## AlGaO3 (R3)
PBEsol results
remark: doubtful: the result may have an error that comes from the set-up or the analysis
average first-shell bond length around the Ga site: 1.958 Å

## Ga4S3Te3 (Cm)
PBE+D3(BJ) results
average first-shell bond length around the Ga site: 2.682 Å

## Ga3As3N8 (Pm)
PBE results
average first-shell bond length around the Ga site: 1.931 Å